Calculated properties

Pd vacancy on the Pd/Si-terminated (10-10) surface of Fe2P-type Pd2Si, ideal cut, lowest-energy termination
functional: r2SCAN
remark: not checked against measurements; the crystal distorts easily, so it may depend on the cell
magnitude of the saddle's imaginary frequency (along [001]): 1.9 THz